First-principles data

DFT (PBEsol) gives a pseudomorphic Ta overlayer on Ru(0001) (remark: the same calculation in r2SCAN+rVV10 missed its lab check on wetting) an energy per atom to add monolayer 1 from the unstrained bulk metal (negative if it wets) of 0.21 eV, an energy per atom to add monolayer 2 from the unstrained bulk metal of 0.31 eV, an energy per atom to add monolayer 3 from the unstrained bulk metal of 0.46 eV, a change in surface energy from the first monolayer, against the bulk metal of 0.55 J/m², a binding energy per atom of the first monolayer against free atoms (positive if bound) of 8.72 eV and an energy per atom to bury the first monolayer under the substrate's top layer of -0.09 eV. rev-vdW-DF2 predicts that a pseudomorphic Ta film on the bare Ti-terminated TiN(111) surface (remark: the same calculation in r2SCAN+rVV10 missed its lab check on wetting; the slab's magnetism may be an artefact) has an energy per atom to add monolayer 1 from the unstrained bulk metal (negative if it wets) of 0.24 eV, an energy per atom to add monolayer 2 from the unstrained bulk metal of 0.02 eV, an energy per atom to add monolayer 3 from the unstrained bulk metal of 0.11 eV, a change in surface energy from the first monolayer, against the bulk metal of 0.50 J/m² and a binding energy per atom of the first monolayer against free atoms (positive if bound) of 8.01 eV. rev-vdW-DF2 predicts that a pseudomorphic Ti overlayer on Pd(100) (remark: the same calculation in r2SCAN+rVV10 missed its lab check on wetting) has an energy per atom to add monolayer 1 from the unstrained bulk metal (negative if it wets) of -0.44 eV, an energy per atom to add monolayer 2 from the unstrained bulk metal of -0.34 eV, an energy per atom to add monolayer 3 from the unstrained bulk metal of 0.09 eV, a change in surface energy from the first monolayer, against the bulk metal of -0.93 J/m², a binding energy per atom of the first monolayer against free atoms (positive if bound) of 5.83 eV and an energy per atom to bury the first monolayer under the substrate's top layer of -1.43 eV. DFT (PBEsol) gives pseudomorphic Au on clean MgO(100) (remark: the same calculation in r2SCAN+rVV10 missed its lab check on wetting) an energy per atom to add monolayer 1 from the unstrained bulk metal (negative if it wets) of 1.12 eV, an energy per atom to add monolayer 2 from the unstrained bulk metal of -0.06 eV, an energy per atom to add monolayer 3 from the unstrained bulk metal of -0.03 eV, a change in surface energy from the first monolayer, against the bulk metal of 2.04 J/m² and a binding energy per atom of the first monolayer against free atoms (positive if bound) of 2.61 eV. DFT (PBEsol) predicts that a pseudomorphic Ag overlayer on Al(100) (remark: the same calculation in r2SCAN+rVV10 missed its lab check on wetting) has an energy per atom to add monolayer 1 from the unstrained bulk metal (negative if it wets) of -0.13 eV, an energy per atom to add monolayer 2 from the unstrained bulk metal of 0.07 eV, an energy per atom to add monolayer 3 from the unstrained bulk metal of -0.04 eV, a change in surface energy from the first monolayer, against the bulk metal of -0.27 J/m², a binding energy per atom of the first monolayer against free atoms (positive if bound) of 3.22 eV and an energy per atom to bury the first monolayer under the substrate's top layer of 0.08 eV. DFT (PBEsol) predicts that a pseudomorphic Rh overlayer on W(100) (remark: the same calculation in r2SCAN+rVV10 missed its lab check on wetting) has an energy per atom to add monolayer 1 from the unstrained bulk metal (negative if it wets) of -1.22 eV, an energy per atom to add monolayer 2 from the unstrained bulk metal of 0.39 eV, an energy per atom to add monolayer 3 from the unstrained bulk metal of 0.30 eV, a change in surface energy from the first monolayer, against the bulk metal of -1.96 J/m², a binding energy per atom of the first monolayer against free atoms (positive if bound) of 7.89 eV and an energy per atom to bury the first monolayer under the substrate's top layer of 1.71 eV. rev-vdW-DF2 gives pseudomorphic Ni on bare MgO(100) (remark: the same calculation in r2SCAN+rVV10 missed its lab check on wetting) an energy per atom to add monolayer 1 from the unstrained bulk metal (negative if it wets) of 2.09 eV, an energy per atom to add monolayer 2 from the unstrained bulk metal of -0.21 eV, an energy per atom to add monolayer 3 from the unstrained bulk metal of 0.10 eV and a change in surface energy from the first monolayer, against the bulk metal of 3.81 J/m². rev-vdW-DF2 predicts that a pseudomorphic Rh overlayer on Os(0001) (remark: the same calculation in r2SCAN+rVV10 missed its lab check on wetting) has an energy per atom to add monolayer 1 from the unstrained bulk metal (negative if it wets) of -0.39 eV, an energy per atom to add monolayer 2 from the unstrained bulk metal of 0.05 eV, an energy per atom to add monolayer 3 from the unstrained bulk metal of 0.06 eV, a change in surface energy from the first monolayer, against the bulk metal of -0.95 J/m², a binding energy per atom of the first monolayer against free atoms (positive if bound) of 6.50 eV and an energy per atom to bury the first monolayer under the substrate's top layer of 0.58 eV. r2SCAN+rVV10 predicts that a pseudomorphic Ta overlayer on Au(111) (remark: this method missed its lab check on wetting) has an energy per atom to add monolayer 1 from the unstrained bulk metal (negative if it wets) of 0.95 eV, an energy per atom to add monolayer 2 from the unstrained bulk metal of -0.16 eV, an energy per atom to add monolayer 3 from the unstrained bulk metal of 0.12 eV, a change in surface energy from the first monolayer, against the bulk metal of 2.08 J/m², a binding energy per atom of the first monolayer against free atoms (positive if bound) of 7.36 eV and an energy per atom to bury the first monolayer under the substrate's top layer of -0.91 eV. DFT (PBEsol) gives a coherently strained Re film on a MoS2 monolayer (remark: the same calculation in r2SCAN+rVV10 missed its lab check on wetting) an energy per atom to add monolayer 1 from the unstrained bulk metal (negative if it wets) of 3.43 eV, an energy per atom to add monolayer 2 from the unstrained bulk metal of -0.10 eV, an energy per atom to add monolayer 3 from the unstrained bulk metal of 0.91 eV, a change in surface energy from the first monolayer, against the bulk metal of 6.44 J/m² and a binding energy per atom of the first monolayer against free atoms (positive if bound) of 5.35 eV. rev-vdW-DF2 gives pseudomorphic Os on clean ZrN(100) (remark: the same calculation in r2SCAN+rVV10 missed its lab check on wetting) an energy per atom to add monolayer 1 from the unstrained bulk metal (negative if it wets) of 2.48 eV, an energy per atom to add monolayer 2 from the unstrained bulk metal of 0.13 eV, an energy per atom to add monolayer 3 from the unstrained bulk metal of 0.62 eV, a change in surface energy from the first monolayer, against the bulk metal of 3.80 J/m² and a binding energy per atom of the first monolayer against free atoms (positive if bound) of 6.23 eV. rev-vdW-DF2 gives pseudomorphic Ni on Ir(111) (remark: the same calculation in r2SCAN+rVV10 missed its lab check on wetting) an energy per atom to add monolayer 1 from the unstrained bulk metal (negative if it wets) of 0.03 eV, an energy per atom to add monolayer 2 from the unstrained bulk metal of 0.13 eV, an energy per atom to add monolayer 3 from the unstrained bulk metal of 0.22 eV, a change in surface energy from the first monolayer, against the bulk metal of 0.06 J/m² and an energy per atom to bury the first monolayer under the substrate's top layer of 0.00 eV. DFT (PBEsol) gives pseudomorphic Rh on bare TaC(100) (remark: the same calculation in r2SCAN+rVV10 missed its lab check on wetting) an energy per atom to add monolayer 1 from the unstrained bulk metal (negative if it wets) of 0.49 eV, an energy per atom to add monolayer 2 from the unstrained bulk metal of 0.68 eV, an energy per atom to add monolayer 3 from the unstrained bulk metal of -0.17 eV, a change in surface energy from the first monolayer, against the bulk metal of 0.79 J/m² and a binding energy per atom of the first monolayer against free atoms (positive if bound) of 6.19 eV. RPBE predicts that pseudomorphic Pd on clean ZrN(100) (remark: the same calculation in r2SCAN+rVV10 missed its lab check on wetting; this method wrongly makes the bulk metal magnetic) has an energy per atom to add monolayer 1 from the unstrained bulk metal (negative if it wets) of 0.37 eV, an energy per atom to add monolayer 2 from the unstrained bulk metal of -0.13 eV, an energy per atom to add monolayer 3 from the unstrained bulk metal of 0.06 eV and a change in surface energy from the first monolayer, against the bulk metal of 0.57 J/m². DFT (PBEsol) predicts that pseudomorphic Ru on Pd(110) (remark: the same calculation in r2SCAN+rVV10 missed its lab check on wetting) has an energy per atom to add monolayer 1 from the unstrained bulk metal (negative if it wets) of 1.24 eV, an energy per atom to add monolayer 2 from the unstrained bulk metal of -0.04 eV, an energy per atom to add monolayer 3 from the unstrained bulk metal of 0.15 eV, a change in surface energy from the first monolayer, against the bulk metal of 1.88 J/m², a binding energy per atom of the first monolayer against free atoms (positive if bound) of 6.52 eV and an energy per atom to bury the first monolayer under the substrate's top layer of -0.61 eV. r2SCAN+rVV10 predicts that pseudomorphic Ti on Mo(110) (remark: this method missed its lab check on wetting) has an energy per atom to add monolayer 1 from the unstrained bulk metal (negative if it wets) of -0.56 eV, an energy per atom to add monolayer 2 from the unstrained bulk metal of 0.04 eV, an energy per atom to add monolayer 3 from the unstrained bulk metal of 0.09 eV, a change in surface energy from the first monolayer, against the bulk metal of -1.27 J/m², a binding energy per atom of the first monolayer against free atoms (positive if bound) of 5.43 eV and an energy per atom to bury the first monolayer under the substrate's top layer of 0.22 eV. RPBE gives a pseudomorphic Fe overlayer on W(110) (remark: the same calculation in r2SCAN+rVV10 missed its lab check on wetting) an energy per atom to add monolayer 1 from the unstrained bulk metal (negative if it wets) of -0.19 eV, an energy per atom to add monolayer 2 from the unstrained bulk metal of 0.02 eV, an energy per atom to add monolayer 3 from the unstrained bulk metal of 0.18 eV, a change in surface energy from the first monolayer, against the bulk metal of -0.41 J/m², a binding energy per atom of the first monolayer against free atoms (positive if bound) of 4.46 eV and an energy per atom to bury the first monolayer under the substrate's top layer of 0.62 eV. RPBE gives a pseudomorphic Re overlayer on Pd(111) (remark: the same calculation in r2SCAN+rVV10 missed its lab check on wetting; the slab's magnetism may be an artefact) an energy per atom to add monolayer 1 from the unstrained bulk metal (negative if it wets) of 0.90 eV, an energy per atom to add monolayer 2 from the unstrained bulk metal of -0.40 eV, an energy per atom to add monolayer 3 from the unstrained bulk metal of 0.11 eV, a change in surface energy from the first monolayer, against the bulk metal of 2.10 J/m², a binding energy per atom of the first monolayer against free atoms (positive if bound) of 6.14 eV and an energy per atom to bury the first monolayer under the substrate's top layer of -0.87 eV. r2SCAN+rVV10 gives pseudomorphic Pd on Pt(110) (remark: this method missed its lab check on wetting; the slab's magnetism may be an artefact; this method wrongly makes the bulk metal magnetic) an energy per atom to add monolayer 1 from the unstrained bulk metal (negative if it wets) of -0.29 eV and a change in surface energy from the first monolayer, against the bulk metal of -0.42 J/m². RPBE predicts that a pseudomorphic Ru overlayer on Ir(100) (remark: the same calculation in r2SCAN+rVV10 missed its lab check on wetting) has an energy per atom to add monolayer 1 from the unstrained bulk metal (negative if it wets) of 0.17 eV, an energy per atom to add monolayer 2 from the unstrained bulk metal of 0.02 eV, an energy per atom to add monolayer 3 from the unstrained bulk metal of 0.13 eV, a change in surface energy from the first monolayer, against the bulk metal of 0.36 J/m², a binding energy per atom of the first monolayer against free atoms (positive if bound) of 5.81 eV and an energy per atom to bury the first monolayer under the substrate's top layer of -0.32 eV. rev-vdW-DF2 gives pseudomorphic Ta on Rh(100) (remark: the same calculation in r2SCAN+rVV10 missed its lab check on wetting) an energy per atom to add monolayer 1 from the unstrained bulk metal (negative if it wets) of -0.07 eV, an energy per atom to add monolayer 2 from the unstrained bulk metal of -0.13 eV, an energy per atom to add monolayer 3 from the unstrained bulk metal of 0.27 eV, a change in surface energy from the first monolayer, against the bulk metal of -0.15 J/m², a binding energy per atom of the first monolayer against free atoms (positive if bound) of 8.33 eV and an energy per atom to bury the first monolayer under the substrate's top layer of -1.08 eV. DFT (PBEsol) gives a pseudomorphic Re overlayer on Ti(0001) (remark: the same calculation in r2SCAN+rVV10 missed its lab check on wetting; the slab's magnetism may be an artefact; includes a change of the substrate itself) an energy per atom to add monolayer 1 from the unstrained bulk metal (negative if it wets) of 0.30 eV, an energy per atom to add monolayer 2 from the unstrained bulk metal of 0.26 eV, a change in surface energy from the first monolayer, against the bulk metal of 0.66 J/m², a binding energy per atom of the first monolayer against free atoms (positive if bound) of 8.49 eV and an energy per atom to bury the first monolayer under the substrate's top layer of -0.63 eV. DFT (PBEsol) predicts that pseudomorphic Zr on clean TiN(100) (remark: the same calculation in r2SCAN+rVV10 missed its lab check on wetting) has an energy per atom to add monolayer 1 from the unstrained bulk metal (negative if it wets) of -0.07 eV, an energy per atom to add monolayer 2 from the unstrained bulk metal of 0.08 eV, an energy per atom to add monolayer 3 from the unstrained bulk metal of 0.00 eV, a change in surface energy from the first monolayer, against the bulk metal of -0.13 J/m² and a binding energy per atom of the first monolayer against free atoms (positive if bound) of 6.86 eV. DFT (PBEsol) predicts that a pseudomorphic Zn overlayer on Mg(0001) (remark: the same calculation in r2SCAN+rVV10 missed its lab check on wetting) has an energy per atom to add monolayer 1 from the unstrained bulk metal (negative if it wets) of 0.38 eV, an energy per atom to add monolayer 2 from the unstrained bulk metal of 0.16 eV, an energy per atom to add monolayer 3 from the unstrained bulk metal of 0.15 eV, a change in surface energy from the first monolayer, against the bulk metal of 0.70 J/m², a binding energy per atom of the first monolayer against free atoms (positive if bound) of 1.20 eV and an energy per atom to bury the first monolayer under the substrate's top layer of -0.30 eV.